Calculated properties

rev-vdW-DF2//r2SCAN+rVV10 run on Rh(111) with an adatom, reaction Rh* + 3 HCOOH(g) → Rh(HCOO)3(g) + 1.5 H2(g) at the added Rh atom (originally bonded to 3 Rh), 1.55 nm² surface cell (remark: not checked against measurements; its electronic state is in doubt; r2SCAN+rVV10's magnetism here may be an artefact) finished: ΔE_overall per atom removed = 0.63 eV
r2SCAN+rVV10 run on perovskite cell of 4 SrTiO3 units with co-substitution of 1 Sr by La and 1 Ti by Al, lowest-energy configuration found, (001) film under 0% biaxial strain, space group P1, pseudocubic axes with a ≤ b (remark: this method missed its lab check; for one orientation of the dopants; the cell is polar, so this may be a frozen ferroelectric's response; r2SCAN+rVV10 missed a lab check of how strain shifts anatase's soft mode; omits the quantum motion that keeps real SrTiO3 non-polar) finished: soft phonon frequency for polarization along a = 90 cm-1, soft-mode frequency ωs in the b direction = 31 cm-1, wavenumber of the soft transverse optical phonon polarised along c = 168 cm-1, fractional soft-mode contribution to ε_ion along a = 0.23, soft-mode fraction of the ionic dielectric constant along b = 0.29, c-axis soft-mode contribution normalized to the c-axis ionic dielectric constant = 0.44